Calculated properties

Within HSE, PbAg2Br4 [#12] (biaxial ε∥ = +1.5%, (010) plane) is found to have a lowest optical phonon at the zone centre (negative if imaginary) of 21.24 cm⁻¹.
Within r2SCAN+D3(BJ), Al2MgSe4 [#121] (biaxial ε∥ = +1.5%, (001) plane) is found to have an energy relative to the unstrained cell of 2.921 meV/atom and a mean in-plane stress, positive in tension of 1.234 GPa.
Within HSE06@PBE, magnesite (MgCO3) (biaxial ε∥ = +1.5%, (0001) plane) is found to have a computed smallest direct gap of 7.660 eV.
ordered Rb0.5Na0.5AgSeTe2 [#5] was studied in r²SCAN, where its highest zone-centre vibration of the computed cell equals 180.1 cm⁻¹.
ordered Zr0.5Ti0.5SiO4 [#119] was studied in HSEsol, where its volume equals 10.1 Å³ per atom.
Within M06-2X, InOCl [#59] is found to have a computed smallest direct gap of 7.385 eV.
Within BLYP, ordered Si0.5Ge0.5 [#146] (at 5 GPa) is found to have a density of states within about 0.2 eV of the Fermi level of 0.133 states/eV per atom.
Within r²SCAN, Ga2CaS3Se [#1] is found to have a static dielectric constant of 10.0.
Within GGA-PBEsol, CoNiZn2 [P4/mmm] is found to have a volume of 11.5 Å³ per atom.
Al2NP [#8] ([100] axis strained uniaxially by -3%) was studied in r²SCAN, where its lattice constant a equals 11.08 Å, its lattice constant b equals 3.463 Å, its lattice constant c equals 6.109 Å, its density equals 2.849 g/cm³, its mean distance to the nearest neighbour equals 2.008 Å and its shortest distance from P to its first shell of neighbours equals 2.284 Å.
Within GGA-PBEsol, RuVF6 [#148] is found to have a transverse speed of sound in a polycrystal of 2.758 km/s and an elastic Debye temperature of 390.3 K.
Within DD-RSH-CAM, ullmannite-type IrSbSe [P213] is found to have a computed band gap of 1.83 eV.
WNa3O3F3 [#146] ([0001] axis strained uniaxially by +1.2%) was studied in GGA-PBEsol, where its lowest optical phonon at the zone centre (negative if imaginary) equals 124.2 cm⁻¹, its mean electronic relative permittivity equals 2.480, its long-wavelength refractive index (mean over directions) equals 1.575 and its birefringence (extraordinary less ordinary index) equals -0.083.
Co2Al2SiGe [Imma] was studied in r²SCAN, where its density of states within about 0.4 eV of the Fermi level equals 0.338 states/eV per atom, its spin polarisation near the Fermi level equals 25.23 % and its largest spin moment on one atom equals 0.621 μB.
LiInSSe [I212121] was studied in optB88-vdW, where its computed smallest direct gap equals 1.705 eV.
Within HSE, ordered Sr0.5Ca0.5O [#123] (at 6 GPa) is found to have a computed band gap of 4.90 eV.
Y3MgN [#221] (biaxial ε∥ = -1.5%, (001) plane) was studied in PET-OMAD-S (machine-learned potential), where its lowest optical phonon at the zone centre (negative if imaginary) equals 121.6 cm⁻¹.
Within r²SCAN, SnV2 [#139] (at 9 GPa) (remark: without LO-TO splitting) is found to have a highest zone-center phonon frequency of 291 cm⁻¹.
Within GGA-PBEsol, AuCuAl2O4 [P-6m2] is found to have a formation energy of -2.07 eV per atom.
In2CdSiO6 [#146] (biaxial ε∥ = +1.5%, (0001) plane) was studied in GGA-PBEsol, where its energy relative to the unstrained cell equals 6.031 meV/atom and its mean in-plane stress, positive in tension equals 5.560 GPa.
Within r²SCAN, CsCl-type CoSi (biaxially strained by -2.25% in the (001) plane, cell otherwise fixed) is found to have a lowest optical phonon at the zone centre (negative if imaginary) of 321.8 cm⁻¹.
Within HSE, SnO2 [#4] is found to have a computed band gap of 3.77 eV. In the lab, SnO2 (rutile, P42/mnm) shows a band gap of 3.5 eV.
Within r²SCAN, ordered Hf0.5Zr0.5TiAs [#107] is found to have a lattice constant a of 3.762 Å, a lattice constant c of 14.81 Å, a density of 8.164 g/cm³, a mean distance to the nearest neighbour of 2.703 Å, a shortest distance from Hf to its first shell of neighbours of 2.758 Å and a longest distance from Hf to its first shell of neighbours of 2.834 Å.
La6Cd3In [Pmm2] (on the lattice of La6Tl3In) was studied in PET-MAD-S 1.6 (machine-learned potential) (remark: without LO-TO splitting), where its highest zone-center phonon frequency equals 138 cm⁻¹.